LDA (VWN) gives RbCsMgBrCl3 (space group I4mm) (remark: doubtful: it includes the strain energy of another functional's geometry) an energy of mixing from RbCsMgCl4 and RbCsMgBr4 in the I4mm structure of -10.54 meV/atom.
HSE06 hybrid DFT predicts that RbCsMgBr2Cl2 (space group I4mm) (remark: doubtful: it includes the strain energy of another functional's geometry) has an energy of mixing from RbCsMgCl4 and RbCsMgBr4 in the I4mm structure of -16.30 meV/atom.